Computed values

unsupported 6-cation-layer Hf0.5Zr0.5O2 (101) slab cleaved from the tetragonal P42/nmc phase, Miller indices for a 3.6 × 3.6 × 5.2 Å cell, alternating Hf and Zr planes, unpassivated, 2 Sc_Hf + 1 V_O per 45 Å² cell, dopants in the subsurface cation layer | r2SCAN on r2SCAN+rVV10 geometries (remark: not checked against measurements; the doped film is only metastable) | Sc doping energy relative to bixbyite Sc2O3 as reactant and monoclinic HfO2 as product: -0.170 eV per Sc | change in vacuum-level discontinuity on dopant incorporation (surface near the dopants minus remote surface): -0.96 eV
unsupported ultrathin film of rutile-phase GeO2 (P42/mnm) consisting of 6 cation planes parallel to (110), p(2×1), clean surfaces, 2 Sc on Ge sites plus 1 O vacancy per 36 Å², dopants one cation layer below the surface | LDA on r2SCAN+rVV10 geometries (remark: not checked against measurements) | solution energy (taking up bixbyite Sc2O3 and giving off rutile GeO2): 1.266 eV per Sc | change in vacuum-level discontinuity on dopant incorporation (surface near the dopants minus remote surface): -1.98 eV